We ran phonons alone in PBEsol, at 300 K, with spin-orbit coupling on hexagonal WP (tungsten phosphide) [P-6m2] and found that its intrinsic (phonon-limited) resistivity ρ_e-ph at T = 300 K with spin-orbit coupling (SOC) is 10.31 micro-ohm cm and its electron mean free path at 300 K including spin-orbit coupling is 10.3 nm.

When orthorhombic ScPtZn [Cmcm] is calculated with phonons alone in PBEsol, at 300 K, with spin-orbit coupling, the intrinsic (phonon-limited) resistivity ρ_e-ph at T = 300 K with spin-orbit coupling (SOC) is 17.28 micro-ohm cm and the electron mean free path at 300 K including spin-orbit coupling is 9.1 nm.

When orthorhombic ZrTa₂Tc₂Os [Cmmm] is calculated with phonons alone in PBEsol, at 300 K, with spin-orbit coupling, the intrinsic (phonon-limited) resistivity ρ_e-ph at T = 300 K with spin-orbit coupling (SOC) is 5.06 micro-ohm cm and the electron mean free path at 300 K including spin-orbit coupling is 37.5 nm.

When cubic PdBi₂ [Fm-3m] is calculated with phonons alone in PBEsol, at 300 K, with spin-orbit coupling, the intrinsic (phonon-limited) resistivity ρ_e-ph at T = 300 K with spin-orbit coupling (SOC) is 22.65 micro-ohm cm and the electron mean free path at 300 K including spin-orbit coupling is 9.1 nm.

When cubic CaYCdTl [F-43m] is calculated with phonons alone in PBEsol, at 300 K, with spin-orbit coupling, the intrinsic (phonon-limited) resistivity ρ_e-ph at T = 300 K with spin-orbit coupling (SOC) is 22.68 micro-ohm cm and the electron mean free path at 300 K including spin-orbit coupling is 12.7 nm.

When hexagonal ThBeGe [P6₃/mmc] is calculated with phonons alone in PBEsol, at 300 K, with spin-orbit coupling, the intrinsic (phonon-limited) resistivity ρ_e-ph at T = 300 K with spin-orbit coupling (SOC) is 12.73 micro-ohm cm and the electron mean free path at 300 K including spin-orbit coupling is 27.0 nm.

When YbCu2Si2 [I4/mmm] is calculated with phonons alone in PBEsol, at 300 K, with spin-orbit coupling, the intrinsic (phonon-limited) resistivity ρ_e-ph at T = 300 K with spin-orbit coupling (SOC) is 8.74 micro-ohm cm.

When cubic HfTiOs₂ [Fm-3m] is calculated with phonons alone in PBEsol, at 300 K, with spin-orbit coupling, the intrinsic (phonon-limited) resistivity ρ_e-ph at T = 300 K with spin-orbit coupling (SOC) is 6.55 micro-ohm cm and the electron mean free path at 300 K including spin-orbit coupling is 66.5 nm.